Computed values

Formula  Space group  System  Functional  Remark  Result
t-HfO₂:Y (P42/nmc) with 6.25% Y on the cation sublattice and 1.56% charge-compensating V_O on the O sublattice  -  lattice-matched to the polar phase's (111) plane under +2% biaxial strain, own minimum-energy orientation, cation disorder from a single Hf₃₀Y₂O₆₃ SQS  HSE06 on r²SCAN+rVV10 geometries  the same calculation in r2SCAN+rVV10 missed its lab check; the tetragonal cell is distorted, and is tetragonal only on average  energy relative to the polar Pca21 film 14.8 meV per formula unit
interstitial H in amorphous In-Al-Zn oxide (In:Al:Zn = 3:1:2)  -  154-atom sample no. 6  HSE06 (relaxed in HSE06) + transition-state theory with r²SCAN prefactors  a learned potential made the glass; the activation energy is too high, to judge by measurements on In-Ga-Zn oxides  activation energy of the defect's diffusivity (charge +1, 100 to 400 °C) 1.01 eV; log10 of the diffusivity's Arrhenius prefactor in cm²/s (charge +1, 100 to 400 °C) -1.9
a-InGaZnO₄ (cooling rate 3 K/ps)  -  O atom (bonded to 1 In, 1 Ga and 1 Zn; 3.43 Å from the defect) at an O vacancy (charge +2; the missing O was bonded to 1 In and 1 Ga; nearest metals In at 2.3 Å, Zn at 2.9 Å, Ga at 3.1 Å, In at 3.2 Å and In at 3.3 Å)  HSE06 on r²SCAN geometries  such values missed their lab check; a learned potential made the glass; includes a lasting rearrangement of the glass  quadrupole coupling C_Q of ¹⁷O 5.98 MHz
Ga-Zn-O in the amorphous phase (Ga:Zn at. ratio 1:5)  -  O atom (bonded to 1 Ga and 3 Zn at 1.87 to 2.12 Å), melt-quench model no. 4, without defects  r²SCAN with semicore states  such values missed their lab check; a learned potential made the glass  quadrupole coupling C_Q of ¹⁷O -3.04 MHz
clean NiAl(110) surface  -  ordered monolayer of the phosphonic acid C10H6F17O3P (R-PO(OH)2 → RPO3* + H2, R = 1H,1H,2H,2H-perfluorodecyl)  optB88-vdW on rev-vdW-DF2 geometries  this kind of calculation missed its lab check  packing density with the lowest energy per molecule (out of 2.47, 2.89 and 3.46) 3.46 molecules/nm²
clean GaAs(110)  -  N atom (bonded to 2 C and Ti, and to Ga of the surface; one of 2 alike) of intact adsorbed Ti(NMe2)4, coverage 0.74 × 10¹⁴ cm⁻²  PBEsol ΔSCF on r²SCAN+rVV10 geometries  its lab check passed, but had no case like this  core-level N 1s binding energy (from the vacuum level of the adsorbate-free surface, calibrated to one measured line) 403.74 eV
reactant complex of the gas-phase oxidative addition Rh(EtCp) + H2O → RhH(EtCp)(OH)  -  spin triplet  ωB97X-D3(BJ)  -  entropy at 298 K and 1 bar relative to the separated reactants -120.7 J/(mol K); total Hirshfeld charge on the first reactant's atoms -0.17 e; net spin population on the first reactant's atoms 1.96
In-Zn-O in the amorphous phase (In:Zn at. ratio 1:2)  -  In atom (bonded to 5 O; 3.96 Å from the defect) at an O vacancy with one H 2.4 Å away (charge -1; as H on metal; the missing O was bonded to 2 In and 2 Zn; the metals nearest to the vacant site are In at 1.8 Å, Zn at 2.2 Å, In at 2.4 Å, Zn at 2.4 Å and Zn at 3.5 Å)  LAK on r²SCAN geometries  such values missed their lab check, which had only other elements; a learned potential made the glass; it may ionize in a larger cell; metals trap two of the electrons, and in HSE06 such forms are almost never as stable as charge +1  quadrupole coupling C_Q of ¹¹⁵In 282 MHz
In-Ga-O in the amorphous phase (In:Ga at. ratio 1:2)  -  Ga atom (bonded to 4 O; 3.56 Å from the defect) at interstitial H (charge -1; as a hydroxyl; nearest metals Ga at 2.4 Å, Ga at 2.5 Å, Ga at 2.7 Å, Ga at 2.8 Å and In at 3.2 Å)  r²SCAN  not checked against measurements; a learned potential made the glass; it may ionize in a larger cell; metals trap two of the electrons, and in HSE06 such forms are almost never as stable as charge +1; without the cell's charged background, about 0.2 eV higher per unit of positive charge; with the core hole its sign may differ  initial-state Ga 1s binding-energy shift (relative to its element's mean in the defect-free film) -0.21 eV; initial-state Ga 1s binding-energy shift (relative to the same atom without the defect) 0.07 eV
amorphous Ga-Zn oxide (Ga:Zn = 1:2)  -  O atom (neighbours Zn at 1.85 Å (which has 3 O), Ga at 1.87 Å (4 O), Ga at 1.91 Å (4 O); 1.99 Å from the defect) at an O vacancy (charge +2; the missing O was bonded to 1 Ga and 2 Zn; nearest metals Zn at 1.8 Å, Ga at 1.9 Å, Zn at 2.2 Å, Ga at 3.1 Å and Zn at 3.4 Å), 1 eV broadening, energy scale calibrated to ZnO's measured peak  r²SCAN with a full core hole  such values missed their lab check; a learned potential made the glass; includes a lasting rearrangement of the glass  onset of the O K-edge absorption (where the cross-section reaches 0.25 Mb) 532.35 eV; centroid of the O K-edge absorption (over 528 to 548 eV) 538.83 eV; peak energy of the O K-edge absorption (1st of 2 peaks) 533.6 eV; peak energy of the O K-edge absorption (2nd of 2 peaks) 537.3 eV
SiO₂(101) (α-cristobalite, 4.9 single silanols/nm²)  -  band of the O-H stretch of weakly hydrogen-bonded OH bonded to Si (2 modes per cell) at the reacting site after the step O-H* + SiMe3(NMe2) → O-SiMe3* + HNMe2, lateral cell size 1.6 nm²  HSE06-D3(BJ)  not checked against measurements; the product may have lower forms  infrared intensity (per cell, field normal to the surface) 91 km/mol
β-gallium oxide  -  S incorporated on the O sublattice complexed with Be incorporated on the Ga sublattice (S_O–Be_Ga), q = 0, S = 1/2, Ga site (4 O neighbors, d_avg = 1.84 Å) and O site (3 Ga neighbors, d_avg = 1.91 Å), near-Cs symmetry  r²SCAN on HSE06 geometries  this charge is never the stable one  net spin on all the Be atoms 0.00 electrons; net spin on all the Ga atoms -0.01 electrons; net spin on all the O atoms 0.32 electrons; net spin on all the S atoms 0.69 electrons
gas-phase formation of Ru(C₂H₅)Cl(CO)₃ and Zn(C₂H₅)Cl from RuCl₂(CO)₃ and Zn(C₂H₅)₂ via ligand exchange  -  -  PW6B95-D3(BJ)//ωB97X-D3(BJ)  not checked against measurements  reaction enthalpy at 298 K -110.3 kJ/mol
monoclinic hafnium oxide  -  Zr incorporated on the Hf sublattice complexed with Mg incorporated on the Hf sublattice (Zr_Hf–Mg_Hf), charge 0, atom: O with 1 O at 1.50 Å, 1 Hf at 2.19 Å, 1 Zr at 2.22 Å and 1 Mg at 2.27 Å, 2.2 Å from the defect  HSE06 ΔSCF on r²SCAN geometries  such values missed their lab check  core-level O 1s binding-energy shift (relative to the same site in the perfect crystal) 2.52 eV; core-level O 1s binding-energy shift (relative to the mean over O's sites in the perfect crystal) 2.26 eV
4H-SiC  P63mc  Mg on Si's site next to Ti on Si's site, 4H polytype, charge 0, spin 1, on the quasi-cubic site of Si and the quasi-cubic site of Si, about C1 symmetry, nucleus: Ti with 4 C at 1.91 to 2.03 Å, part of the defect, 4.98 Å from the atom with the most spin  DD-PBE0 on HSE06 geometries  transition-metal guests' couplings missed their lab check; the ground state is unsure; the orbital term is left out, and may be large  axial ⁴⁷Ti hyperfine coupling b (A∥ = a + 2b) 0.25 MHz
regular As-As bond near the Al₂O₃/As-terminated GaAs(001) interface  -  at a depth of 1.0 Å in GaAs, measured from interface 1 between its upper As-terminated (001) face and Al₂O₃  r²SCAN  one site in one model; shallow levels aren't counted  stable charge across the gap of GaAs 0.00 e
alpha-Al2O3  R-3c  vanadium (V, which isn't a vacancy) on Al's site, net spin 1 μB at charge +1 and 2 μB at charge 0  HSE06  -  mass-weighted displacement ΔQ between the charge states (+1/0) 1.10 amu^½ Å; largest displacement of an atom between the charge states (+1/0) 0.14 Å
TaN  P-62m  dissolved Sc, rich limits set by the pure elements or spontaneous vacancies, ignoring other compounds  r²SCAN  this method missed its lab check; may not be converged with the cell's size; this route is in doubt  equilibrium activation energy of diffusion by Ta vacancies, from its most stable site (Ta-rich) 7.03 eV; equilibrium activation energy of diffusion by Ta vacancies, from its most stable site (N-rich) 4.33 eV
Al(CH3CH(CH2)CH3)(acac) adsorbed on Al/Cu-terminated θ-CuAl2(101)  -  acac: acetylacetonate  rev-vdW-DF2  -  shortest bond from adsorbate Al to surface Cu 2.41 Å; shortest bond from adsorbate Al to surface Al 2.96 Å; shortest bond from adsorbate O to surface Al 1.92 Å; shortest bond from adsorbate C to surface Al 2.11 Å; Al-C bond length within the adsorbate 1.97 Å; longest C-C bond length within the adsorbate 1.54 Å
argutite (germanium dioxide)  -  vacant O site complexed with Al incorporated on the Ge sublattice (Va_O–Al_Ge), charge 0, spin 1/2, about C2v symmetry, nucleus: O with 3 Ge at 1.88 to 1.90 Å, 1.9 Å from the atom with the most spin, mean of 4 alike  HSE06  this charge is never the stable one  isotropic ¹⁷O hyperfine coupling a -48.5 MHz; axial ¹⁷O hyperfine coupling b (A∥ = a + 2b) -4.91 MHz; quadrupole coupling eQVzz/h of ¹⁷O 8.03 MHz; field-gradient asymmetry η 0.22; net spin on the atom (in its Voronoi cell) 0.039 electrons; net s spin on the atom (in its PAW sphere) 0.005 electrons
initially clean Ir(100) after adsorption of 13.6 Cl atoms per nm²  -  lateral cell area of 1.18 nm²  r²SCAN+rVV10  a rebuilt layer, which a real surface needn't reach; this method missed its lab check on level shifts  work function 6.61 eV; change in work function from the unmodified surface 0.88 eV
In-Ga-O in the amorphous phase (In:Ga at. ratio 1:1)  -  O atom (neighbours Ga at 1.94 Å (which has 4 O), Ga at 1.95 Å (4 O), Ga at 2.17 Å (5 O), In at 2.25 Å (5 O)), melt-quench model no. 8, without defects  r²SCAN  not checked against measurements; a learned potential made the glass  initial-state O 1s binding-energy shift (relative to its element's mean in the defect-free film) 0.86 eV
fluorinated wurtzite ZnO(10-10), with 11.9 F per nm²  -  etch step *ZnF + HF(g) → *ZnF-F + H (on 1 O), where F is shared with Zn and Zn (HF splitting its H-F bond), at a site with one Zn that starts bonded to O at 1.88, O at 1.93, O at 1.99 and F at 2.05 Å, 1.34 nm² cell  r²SCAN+rVV10  the surface is metastable, as it has a lower form; charges from the smooth valence density  total Bader charge of the atoms that came from the gas (with the products adsorbed) -0.14 e
O vacancy plus H close to the interface between monoclinic-phase HfO₂(001) and amorphous SiO₂  -  at a depth of 5.9 Å in monoclinic HfO₂ from interface 1  TASK  one site in one model; a metastable level in HSE06; the passivant doesn't stay bonded at the defect; its depth differs with its charge; the same calculation in HSE06 missed its lab check  transition level above valence band of monoclinic HfO2 (+3/+2) 3.20 eV; transition level above valence band of monoclinic HfO2 (+2/+1) 0.21 eV